Calculated properties

hydroxylated wurtzite ZnO(0001) with a bridging OH density of 5.6 × 10¹⁴ cm⁻², surface O atom (bonded to H and Zn, and to Si of the adsorbate; donating an H bond to O; 0.5 Å above the adsorbate-free surface's top heavy atom) beside intact adsorbed SiMe2(NMe2)2, adsorbed at an areal density of 0.92/nm²; r2SCAN ΔSCF on r2SCAN+rVV10 geometries (remark: its lab check passed, but had no case like this; the slab has an unscreened polarization field; a bond of the surface opens); final-state (screening) part of the O 1s shift (relative to the substrate's own line) 1.16 eV